First-principles data

At the vdW-DF-cx level, a slab cut parallel to the (001) plane of Au4Cu2Zn3 (slab thickness of about 12 Å, indexed in the ordered cell, Au atoms nearest the surface replaced with Ag) shows a vacuum work function of 4.04 eV.
At the rev-vdW-DF2 level, a slab cut parallel to the (100) plane of SrInN (slab thickness of about 10 Å, indexed in the ordered cell, In atoms nearest the surface replaced with Tl) shows a vacuum work function of 3.43 eV.